Calculations on gaseous GeCl3(OSiMe3)⁻ (doublet, anion of: trichloro(trimethylsiloxy)germane) with ωB97X-D3(BJ) yield a maximum bond angle θ(Cl-Ge-O) of 102 deg.